DFT results

Within WC, Hf₃ZrNb₂N₆ [P3̄m1] is found to have a density of states within about 0.4 eV of the Fermi level of 0.341 states/eV per atom.

SrHfMo₂P₆ [Pma2] (+0.5% biaxial strain in the (001) plane) was studied in PBE, where its density of states within about 0.4 eV of the Fermi level equals 0.407 states/eV per atom.

AuInTe₂ [P6̄m2] (at 2 GPa) was studied in LDA, where its density of states within about 0.4 eV of the Fermi level equals 0.457 states/eV per atom.

HfTi₃Si₈ [C222] (+2% biaxial strain in the (001) plane, other dimensions held) was studied in WC, where its density of states within about 0.4 eV of the Fermi level equals 0.356 states/eV per atom.

Within r2SCAN, ZrTiN₂ [Cmmm] (+1% biaxial strain in the (010) plane, other dimensions held) is found to have a density of states within about 0.4 eV of the Fermi level of 0.395 states/eV per atom, an energy relative to the unstrained cell of 3.866 meV/atom and a mean in-plane stress, positive in tension of 6.028 GPa.

Within PBEsol, MnCoPt [I4mm] (on the lattice of MnCoNi) is found to have a density of states within about 0.4 eV of the Fermi level of 0.970 states/eV per atom and a largest spin moment on one atom of 1.684 μB.

TiV2NbO8 [C2/m] was studied in PBE, where its density of states within about 0.4 eV of the Fermi level equals 0.480 states/eV per atom, its spin polarisation near the Fermi level equals 91.82 %, its shear modulus (Hill average) equals 98.21 GPa, its Young's modulus (Hill average) equals 254.3 GPa, its largest spin moment on one atom equals 1.089 μB and its Poisson's ratio (Hill average) equals 0.295.

ZnMn₂Se₄ [Fd3̄m] (-1.5% biaxial strain in the (001) plane, other dimensions held) was studied in PBEsol, where its density of states within about 0.4 eV of the Fermi level equals 0.612 states/eV per atom, its spin polarisation near the Fermi level equals 2.92 %, its largest spin moment on one atom equals 3.365 μB, its energy relative to the unstrained cell equals 3.126 meV/atom and its mean in-plane stress, positive in tension equals -1.653 GPa.

Within PBE, HfTi7Si7Ge [Pm] (at 3 GPa) is found to have a density of states within about 0.4 eV of the Fermi level of 0.394 states/eV per atom.

Y₅Si₃ [P6₃/mcm] was studied in TPSS, where its density of states within about 0.4 eV of the Fermi level equals 0.637 states/eV per atom.

ReSSe [Imm2] was studied in r2SCAN, where its density of states within about 0.4 eV of the Fermi level equals 0.411 states/eV per atom, its spin polarisation near the Fermi level equals 29.16 % and its largest spin moment on one atom equals 0.777 μB.

Within LDA, W3MoS4Te4 [Pm] (+2% uniaxial strain along [010]) is found to have a density of states within about 0.4 eV of the Fermi level of 0.321 states/eV per atom, an energy relative to the unstrained cell of 4.120 meV/atom and a uniaxial stress, positive in tension of 2.901 GPa.

Within SCAN, RuNb₃O₈ [Immm] is found to have a density of states within about 0.4 eV of the Fermi level of 0.224 states/eV per atom.

WMo3S8 [Pm] was studied in LDA+SOC, where its density of states within about 0.4 eV of the Fermi level equals 0.322 states/eV per atom.

Within PBE+D3(BJ), Fe2Ta4S5Se5 [Cm] (no spin) is found to have a density of states within about 0.4 eV of the Fermi level of 0.415 states/eV per atom and an energy relative to the ferromagnetic start of 24.38 meV per Fe atom.

ZrTiSiGe [Pm] (+1.6% uniaxial strain along [010], other dimensions held) was studied in r2SCAN, where its density of states within about 0.4 eV of the Fermi level equals 0.377 states/eV per atom.

TaNbMo₄P₆ [Cm] (-1.5% biaxial strain in the (100) plane) was studied in PBEsol (remark: doubtful: the average over energy may be far from the value at the Fermi level itself, and can even change the other way), where its density of states within about 0.4 eV of the Fermi level equals 0.425 states/eV per atom.

Ge₅C₇ [P3m1] (at 2 GPa) was studied in rVV10, where its density of states within about 0.4 eV of the Fermi level equals 0.147 states/eV per atom.

Within PBEsol, RhCo [Imma] (remark: doubtful: a missing or small moment may come from starting with too little spin, or none) is found to have a density of states within about 0.4 eV of the Fermi level of 1.764 states/eV per atom.

WAsO₅ [Pnma] (on the lattice of WPO5) was studied in PBEsol (remark: doubtful), where its density of states within about 0.4 eV of the Fermi level equals 0.330 states/eV per atom.

W₅MoN₆ [P3m1] (+1.12% shear strain between [0001] and [1-100]) was studied in PBEsol, where its density of states within about 0.4 eV of the Fermi level equals 0.661 states/eV per atom, its energy relative to the unstrained cell equals 0.253 meV/atom and its shear stress equals 0.635 GPa.

Within LDA, HfZr₂WCl₁₂ [R3̄m] (remark: doubtful) is found to have a density of states within about 0.4 eV of the Fermi level of 0.430 states/eV per atom.

Within revTPSS, Hf3TaTi2N6 [C2/m] (-4.5% biaxial strain in the (001) plane) is found to have a density of states within about 0.4 eV of the Fermi level of 0.360 states/eV per atom.

Within r2SCAN, Zr3Ti3C2N4 [Cm] (+3% uniaxial strain along [010], other dimensions held) is found to have a density of states within about 0.4 eV of the Fermi level of 0.344 states/eV per atom, an energy relative to the unstrained cell of 14.13 meV/atom and a uniaxial stress, positive in tension of 13.45 GPa.

Within RPBE, Sn₆GeC₉ [R3m] is found to have a density of states within about 0.4 eV of the Fermi level of 0.187 states/eV per atom.

TaNbC₂ [P6̄] (+3% biaxial strain in the (0001) plane) was studied in LDA, where its density of states within about 0.4 eV of the Fermi level equals 0.560 states/eV per atom, its energy relative to the unstrained cell equals 21.63 meV/atom and its mean in-plane stress, positive in tension equals 10.29 GPa.

ZrTi₃Re₈ [P3m1] was studied in r2SCAN, where its density of states within about 0.4 eV of the Fermi level equals 0.991 states/eV per atom.

Within revTPSS, Hf₃Co₄Ni₂Si₆ [F222] (-0.5% biaxial strain in the (001) plane) is found to have a density of states within about 0.4 eV of the Fermi level of 0.611 states/eV per atom.

AlBAs₂ [P6̄m2] was studied in LDA, where its density of states within about 0.4 eV of the Fermi level equals 0.342 states/eV per atom.

Within vdW-DF-cx, Nb₄S₃Te₅ [Pm] is found to have a density of states within about 0.4 eV of the Fermi level of 0.595 states/eV per atom.

TiWMo2Se6Te2 [Cm] (+1% biaxial strain in the (100) plane) was studied in optB88-vdW, where its density of states within about 0.4 eV of the Fermi level equals 0.348 states/eV per atom.

Fe₂PtNi₉ [P4/mmm] (-2% uniaxial strain along [100]) was studied in LDA, where its density of states within about 0.4 eV of the Fermi level equals 1.137 states/eV per atom, its spin polarisation near the Fermi level equals -50.45 % and its largest spin moment on one atom equals 2.768 μB.